{"formula": "ordered InSbS₁.₅Te₁.₅", "sg": "P2/m", "xc": "r2SCAN+D3(BJ)", "average volume per atom [Å^3/atom]": 27.4}